First-principles data

Task: estimate the PBE+D3(BJ) result for C substituting for N (site 4 of 8) in GeSi2N4 (Pm) (1 in 16) (remark: doubtful: it includes the strain energy of another functional's geometry).
Answer: substitutional energy 3.60 eV

Q: What does HSE give for potassium chromium fluoride (KCrF3) (C2/m)?
A: The theoretical energy band gap is 3.43 eV.

Q: What does GGA-PBE give for the (11-20) surface of ordered InP0.5Sb0.5 (P3m1) (film 6.7 angstroms in thickness)?
A: The valence band maximum below the vacuum level is 5.00 eV.

Q: What does GGA-PBE give for the (11-20) surface of TiHfCN (R3m) (film 7.9 angstroms in thickness)?
A: The surface energy is 3.01 J/m2.

Q: What does r²SCAN+D3(BJ) give for a sheet of ScAgP2S6 (P-31c) (1 layer)?
A: The hole conductivity effective mass (directional harmonic mean) is 3.954 m0.

Task: estimate the GGA-PBEsol result for a neutral vacancy on the oxygen sublattice (V_O) (site 2 of 6) in tungsten rhenium oxide (WReO6) (Cmmm) (vs. pure elements, 24 atoms/cell).
Answer: defect formation enthalpy ΔH_f 4.13 eV

Task: estimate the GGA-PBE result for carbon incorporated on the nitrogen sublattice (C_N) (site 1 of 2) in β-Si3N4 (P6_3/m) (1 out of 16) (remark: doubtful).
Answer: substitutional energy 3.35 eV

Task: estimate the GGA-PBEsol result for boron incorporated on the silicon sublattice (B_Si) (site 5 of 6) in ordered Si0.5Ge0.5 (P3m1) (x_B = 4.17%).
Answer: length of lattice vector a 3.908 Å, lattice constant c 19.11 Å, ⟨d_NN⟩ (dopant site, 4-fold coordination) 2.132 Å and volume change per atom -1.762 %

Q: What does GGA-PBEsol give for the (010) surface of In2Al2BAs5 (Cm) (film 6.0 angstroms in thickness)?
A: The mean nearest-neighbour distance is 2.338 Å, the film thickness (nucleus to nucleus) is 4.790 Å and the shortest nearest-neighbor distance is 2.034 Å.

Q: What does GGA-PBEsol give for Li2CrO4 (Cmcm) (remark: doubtful)?
A: The electron effective mass m* is 2.13 m0.

Q: What does GGA-PBEsol give for Mg2GeSiN4 (Pc)?
A: The ΔH_f is -0.97 eV per atom.

Q: What does PET-MAD-S 1.6 (machine-learned potential) give for Ba2AgSb (Fm-3m)?
A: The volume per atom is 36.2 Å^3/atom.

Q: What does revPBE+D3 give for the (0001) surface of h-MgO (P6_3/mmc) (film 12.7 angstroms in thickness)?
A: The valence band maximum below the vacuum level is 5.29 eV.
Experimentally, MgO (Fm-3m) has an ionisation energy of 6.7 eV (MIES).

Q: What does GGA-PBEsol give for the (11-20) surface of Mo2N (R-3m) (7.2 Å film)?
A: The mean nearest-neighbour distance is 2.040 Å, the film thickness (nucleus to nucleus) is 6.195 Å and the shortest nearest-neighbor distance is 1.941 Å.

Q: What does LDA (VWN) give for a sheet of tungstenite (WS2) (P6_3/mmc) (thickness of 2 layers)?
A: The hole conductivity effective mass (directional harmonic mean) is 1.008 m0.

Q: What does r²SCAN give for ordered Sn0.5Ge0.25Si0.25 (P-4m2)?
A: The length of lattice vector a is 4.297 Å and the lattice constant c is 6.052 Å.